monoclinic lithium barium tantalum sulfide LiBaTaS4 (P21/m, monoclinic) by r2SCAN+rVV10 => atomic volume 26 A^3/atom
trigonal AlHgIO6 (P-31c, trigonal) by r2SCAN => atomic volume 12 A^3/atom
A-site-ordered spinel Cr4InLiS8 by r2SCAN => atomic volume 19 A^3/atom
hexagonal intermetallic HoMgIn (P-62m, hexagonal) by r2SCAN => atomic volume 25 A^3/atom
triclinic sodium molybdenum oxide Na2Mo4O13 (P-1, triclinic) by r2SCAN => atomic volume 14 A^3/atom
Cs2KMo3F12 (R-3m) by r2SCAN+U => atomic volume 19 A^3/atom
orthorhombic tungsten aluminum boride WAlB4 (Immm, orthorhombic) by r2SCAN => atomic volume 9 A^3/atom
tetragonal radium lead telluride Ra4PbTe5 (I4/mmm, tetragonal) by r2SCAN+rVV10 => atomic volume 45 A^3/atom
monoclinic potassium nickel titanium selenide K2NiTiSe4 (C2/c, monoclinic) by r2SCAN+rVV10 => atomic volume 28 A^3/atom
Ca3MoN3 (Cmcm) by r2SCAN => atomic volume 16 A^3/atom
K3Ta2BS11 (Cc) by r2SCAN+rVV10 => atomic volume 24 A^3/atom
triclinic TeSe (P1, triclinic) by r2SCAN+rVV10 => atomic volume 30 A^3/atom